clean AlN(10-10) surface, etch step SF6(g) → 3 F (each on 1 Al) + SF3 (on 1 N) (SF6 breaking its S-F bond), computational cell spanning 0.93 nm² in the surface plane
functional: r²SCAN+rVV10
remark: not checked against measurements; a spin crossing wasn't calculated
reaction barrier measured from the adsorbed initial state: 0.14 eV
E_TS (relative to separated reactants): -0.28 eV
activation energy of the reverse reaction: 5.64 eV
overall energy barrier (largest rise from any state to a later one): 0.14 eV

bare (-111) surface of monoclinic ZrO2, surface Zr atom (bonded to 6 O, and to N of the adsorbate; 1.1 Å below the adsorbate-free surface's top heavy atom) beside intact adsorbed HNMe2, adsorbed at a surface density of 0.75 × 10¹⁴ per cm²
functional: r²SCAN+rVV10
minimum Zr–O bond length: 2.09 Å
d_max(Zr–O): 2.32 Å
bond length between surface Zr and adsorbate N: 2.40 Å

InGaZnO4 (amorphous, low density, 5.53 g/cm³), O atom (bonded to 1 In, 1 Ga and 1 Zn; 2.80 Å from the defect) at an O vacancy holding one H (charge -1; as H on metal; the missing O was bonded to 1 Ga and 2 Zn; nearest metals Zn at 1.2 Å, Zn at 1.8 Å, Ga at 1.9 Å, Zn at 3.3 Å and Ga at 3.8 Å)
functional: HSE06 on r²SCAN geometries
remark: such values missed their lab check; a learned potential made the glass; it may ionize in a larger cell; metals trap two of the electrons, and in HSE06 such forms are almost never as stable as charge +1
nuclear quadrupole coupling constant C_Q of ¹⁷O: 5.69 MHz

4H-silicon carbide, Ti_C defect, 4H, h-site C, charge +1, 1 unpaired electron, Ti relaxed away from the site like an interstitial beside a vacancy, defect density 1e20 cm⁻³, without free-carrier scattering, at 300 K in the relaxation-time approximation
functional: PBEsol (partly with r²SCAN force constants) + T-matrix and Boltzmann transport
remark: the same calculation in r2SCAN missed its lab check on dopants that give free carriers; the defect's scattering is probably a little low; leaves out scattering by the defect's spin or reorientation; from a small supercell, whose images affect the defect strongly
phonon frequency at 50% cumulative lattice thermal conductivity: 2.3 THz
phonon mean free path (MFP) at which cumulative κ reaches 50% of the total: 1900 nm